Crystal; Symmetry; Case; Functional; Remark; Result
TiN(111) + 1 ML O (next-layer N sites) + 1/3 ML H (on O); -; "reaction C5H13O2Si* + H* → C3H8 + C2H6O2Si* at a full inhibitor layer of trimethoxy(propyl)silane (bound by Si(nPr)(OMe)3 + H* → SiC5H13O2* + CH4O; 1.8 per nm²), 1.62 nm² cell"; transition-state theory on optB88-vdW//r²SCAN+rVV10; "r2SCAN+rVV10 missed its lab check on layers' densities and losses; a higher saddle may lie on the way"; "log₁₀ of the net reaction rate per surface site (s⁻¹) at 150 °C, side reactions ignored -8.1; log₁₀ of the net reaction rate per surface site (s⁻¹) at 250 °C, side reactions ignored -4.0; log₁₀ of the net reaction rate per surface site (s⁻¹) at 350 °C, side reactions ignored -1.2; log₁₀ of the net reaction rate per surface site (s⁻¹) at 450 °C, side reactions ignored 0.8"
CoAl (cobalt monoaluminide); Pm-3m, #221; freestanding 0.8 nm (110) film, 4 atomic layers, with 8.9 Cl atoms/nm² adsorbed in an ordered layer on the top face; GGA-PBEsol; -; density of states at the Fermi energy per conductor atom 0.732 states/(eV atom)
tetragonal (P42/nmc) Hf0.5Zr0.5O2 with V on 6.25% of the cation sites and N on 3.12% of the anion sites; -; stress-free, one quasi-random Hf15Zr15V2O62N2 cell; HSE06; "not checked against measurements; the tetragonal cell is distorted, and is tetragonal only on average"; theoretical band-gap energy (counting any defect levels) 4.27 eV
O-precovered Ru(0001) (5.9 O per nm²) with adsorbed CO2; -; 1.02 nm² cell; rev-vdW-DF2; -; longest O–C bond in the adsorbed species 1.18 Å
C (carbon); Fd-3m, #227; substitutional indium dopant; r²SCAN; -; "Q_Bader(In), q = +1 1.39 e; Q_Bader(In), q = 0 1.34 e; Q_Bader(In), q = -1 1.30 e"
*CH2OH → *CHOH + *H on TaSi2(10-12) (Si-terminated); -; -; harmonic transition-state theory on RPBE//rev-vdW-DF2; the surface itself rearranges; log10(k_rev/s⁻¹) at 300 °C, per site at unit coverages 9.0
amorphous Ga-Zn oxide (Ga:Zn = 5:1); -; "H atom (neighbours Zn at 1.64 Å (which has 4 O), Ga at 1.70 Å (3 O); nearest O at 2.50 and 2.50 Å) at an O vacancy holding one H (charge -1; as H on metal; the missing O was bonded to 2 Ga and 1 Zn; nearest metals Ga at 1.2 Å, Ga at 1.8 Å, Zn at 2.5 Å, Ga at 3.3 Å and Ga at 3.3 Å)"; HSE06 on r²SCAN geometries; "such values missed their lab check, which had only other elements; a learned potential made the glass; metals trap two of the electrons, and in HSE06 such forms are almost never as stable as charge +1"; "C_Q(²H) 0.088 MHz; quadrupolar asymmetry 0.18"
wurtzite CoO(0001) with 5.7 bridging OH per nm² (a model of native cobalt oxide); -; "MoCl5 adsorbed on a full inhibitor layer of aniline (bound by aniline + OH* → C6H6N* + H2O; 3.6 per nm²), 1.40 nm² cell, gas at 10 Pa"; transition-state theory on HSE06-D3(BJ)//r²SCAN+rVV10; "not checked against measurements; it binds more strongly between the inhibitors; the adsorbed precursor is ionized, so this holds only at about one per cell; with estimated vibrations"; common logarithm of the fraction of sites occupied by the intact molecule at equilibrium at 400 °C, disregarding reactions 0.0
diffusion of the Si self-interstitial along the coincidence interface of tetragonal MoSi2(110) with Si-terminated 3C-SiC(111); -; matched at 4:9 surface cells, rotated by 0.1°, SiC strained by -2% and -2.3%; GGA-PBEsol; "the same calculation in r2SCAN missed its lab check; an idealized interface"; "migration energy along [-111] 0.83 eV; E_a for in-plane migration perpendicular to [-111] 0.83 eV; migration barrier along the easiest direction, referenced to bulk 0.42 eV; migration barrier in the easiest direction minus the bulk's, plus the segregation energy -2.69 eV"
two-atom system of uncharged Be and Hf in free space; -; lowest electronic state found, relative to the separate atoms; scalar-relativistic CCSD(T); "not checked against measurements; lacks spin-orbit coupling, which matters here"; "V(r = 0.7 Å) 156.2 eV; V(r = 0.8 Å) 96.16 eV; V(r = 0.9 Å) 59.64 eV; V(r = 1 Å) 37.28 eV; V(r = 1.1 Å) 23.68 eV; V(r = 1.2 Å) 15.42 eV"
Si (elemental silicon); Fd-3m, #227; silicon recoil atom, bonded to 4 Si, 144-atom cell at 0 K, kicked about 3° off [210], 38° from pointing at a bonded neighbour, on a line that passes 1.4 Å from the Si atom 3.6 Å ahead, one trajectory after a recoil of 17.2 eV; r²SCAN molecular dynamics; -; "PKA displacement at t = 4.18 fs 0.45 Å; PKA displacement at t = 5.26 fs 0.56 Å; PKA displacement at t = 7.51 fs 0.78 Å; PKA displacement at t = 11.25 fs 1.11 Å; PKA displacement at t = 16.88 fs 1.53 Å; PKA displacement at t = 24.44 fs 2.06 Å"
bare rutile SnO2(110); -; ordered monolayer of the phosphonic acid C18H39O3P (R-PO(OH)2 → RPO3H* + H*, R = octadecyl, H* on a surface anion), 2.33 molecules per nm², 1 per cell; BEEF-vdW on rev-vdW-DF2 geometries; "this kind of calculation missed its lab check; sensitive to the slab's thickness; such changes were mostly too negative; protons moved, so the layer isn't quite the equation's product"; Φ_coated − Φ_uncoated (step in E_vac at zero band bending) -1.13 eV
Ca and Ta co-doped wurtzite GaN (25% and 12.5% of cation sites, respectively); -; stress-free, one quasi-random Ga30Ca12Ta6N48 cell, single domain; GGA-PBEsol; not checked against measurements; "piezoelectric stress coefficient e31 -0.62 C/m2; piezoelectric stress coefficient e15 -0.37 C/m2; effective piezoelectric stress coefficient e31,f of a clamped film -0.86 C/m2"
CH2CC* → CH2* + C2* on the Si-terminated C49-TiSi2(021) surface (a < c < b); -; -; optB88-vdW//rev-vdW-DF2; not checked against measurements; energy of reaction with all species adsorbed separately 0.32 eV
cubic BAs; F-43m; C on As's site, charge -1; r²SCAN; such values missed their lab check, which had only other elements; "B 1s binding-energy shift from the defect-free crystal in the initial-state approximation (average of 4 atoms 1.7 Å from the defect center) -0.18 eV; initial-state B 1s core-level shift ΔE_B with respect to the perfect crystal for the atom at 4.0 Å from the defect centre -0.44 eV"
clean Cu(111); -; "reaction HfCl4 → HfCl3* + Cl* at a full inhibitor layer of CF3COOH (bound by CF3COOH → C2O2F3* + ½ H2; 6.1 per nm²), less one molecule per cell,, 1.48 nm² cell"; optB88-vdW//r²SCAN+rVV10; "not checked against measurements; the inhibitors move aside, over an unknown barrier; the top may be a constrained point on the way into the layer"; "TS energy relative to separated reactants -0.26 eV; ΔE_TS = E_TS(with inhibitor) − E_TS(without inhibitor), best site on each surface 0.44 eV"